First-principles data

reaction RuO(Cp)* → RuO* + (Cp)* on Ru(0001) / RPBE//rev-vdW-DF2 (remark: this method puts whole depositions too far uphill) / ΔrE for separately adsorbed species 0.09 eV